amorphous InGaZnO4 of low density (4.75 g/cm³), O atom (bonded to 1 In and 2 Zn at 1.87 to 2.05 Å), defect-free, quenched sample 3 / HSE06 on r2SCAN geometries (remark: such values missed their lab check; a learned potential made the glass) / NQCC C_Q for ¹⁷O 5.33 MHz
amorphous 2:2:1 indium-gallium-zinc oxide, O atom (bonded to 2 In and 2 Zn; 3.12 Å from the defect) at interstitial H (charge -1; as H on metal; nearest metals In at 1.8 Å, Ga at 1.9 Å, Zn at 3.3 Å, In at 3.4 Å and In at 3.4 Å) / LAK on r2SCAN geometries (remark: such values missed their lab check; a learned potential made the glass; usually not the lowest form at this charge; includes a lasting rearrangement of the glass) / NQCC C_Q for ¹⁷O 2.15 MHz